[one-shot HSE06 on r2SCAN+rVV10 orbitals and geometries] free-standing (101) slab of polar orthorhombic (Pca21) Hf0.5Zr0.5O2 with 8 cation layers, polar axis c, Hf and Zr in alternate planes, 1×2 cell, with 3 × (OH⁻ added on the positive face and H⁺ added on the negative face) per 74 Å² cell (remark: not checked against measurements): polymorph energy of the bulk from which the slab was cut, measured from the monoclinic (P21/c) bulk = 66.1 meV per cation
[PBEsol on r2SCAN+rVV10 geometries] free-standing HfO2 slab (parent phase: tetragonal P42/nmc, orientation: (101), cation layers: 3), indexed on a 3.6 × 3.6 × 5.2 Å cell, with 4 × (O replaced by 2 F) on each face per 45 Å² cell (remark: not checked against measurements): polymorph energy of the bulk from which the slab was cut, measured from the monoclinic (P21/c) bulk = 134.8 meV per cation
[one-shot HSE06 on r2SCAN+rVV10 orbitals and geometries] a free-standing (011) film of 8 cation layers cut from polar orthorhombic (Pca21) ZrO2, polar axis c, with 3 HF taken up on each face per 38 Å² cell (remark: not checked against measurements): polymorph energy of the bulk from which the slab was cut, measured from the monoclinic (P21/c) bulk = 62.4 meV per cation